Calculated properties

| compound | symmetry | measured | theory | E_f [eV/atom] |
|---|---|---|---|---|
| titanium(III) oxide (Ti2O3) | P-4m2, no. 115 | Ti2O3 (trigonal, R-3c): formation enthalpy = -1521 kJ/mol, or -3.153 eV/atom (298 K) | GGA-PBE | -2.84 |
| Y4CuCo3O12 | P-1, no. 2 | - | r2SCAN+U | -2.54 |
| Sr(BrO3)2·H2O | C2/c, no. 15 | formation enthalpy = -0.8758 eV/atom (monoclinic) | r2SCAN+rVV10 | -0.86 |
| K6Ni5Mn6O23 | P1, no. 1 | - | r2SCAN+U | -1.60 |
| LiVBr3 | R32 | - | r2SCAN+rVV10 | -1.43 |
| K3AsO4 | I-42m, no. 121 | K3AsO4 (phase not stated): formation enthalpy = -1668.8 kJ/mol, or -2.1619 eV/atom (298 K) | HSE06 | -1.71 |
| CsTl2BiBr6 | P21, no. 4 | - | r2SCAN+rVV10 | -1.14 |
| SrNiAl4 | Cmcm, no. 63 | - | r²SCAN | -0.36 |
| Cd2VO4 | P42/ncm, no. 138 | - | r2SCAN+U | -1.77 |
| Yb2Ta3Ge4 | P21/c, no. 14 | - | r²SCAN | -0.61 |
| barium sulfate (BaSO4) | I4/mmm, no. 139 | BaSO4 (barite, Pnma): formation enthalpy = -1465 kJ/mol, or -2.531 eV/atom (298 K) | HSE06 | -2.12 |
| AgRhP2S6 | P-31c, no. 163 | - | r2SCAN+rVV10 | -0.35 |